Q: What does HISS give for magnesium substituting for gallium together with added hydrogen near the amorphous Al2O3/amorphous InGa3Zn2O8 interface (2.3 Å from interface 1 on the amorphous InGa3Zn2O8 side) (remark: one site in one model; shallow levels aren't counted)?
A: The most stable charge state over the full E_F range of the a-InGa3Zn2O8 bandgap is 0.00 e.

Task: estimate the r2SCAN result for O-deficient site (V_O) with added S close to the a-HfO2/a-InGa3Zn2O8 interface (0.2 Å from interface 1 on the amorphous HfO2 side) (remark: one site in one model; shallow levels aren't counted; includes a wider rearrangement of the stack).
Answer: most stable charge state over the full E_F range of the a-InGa3Zn2O8 bandgap 4 e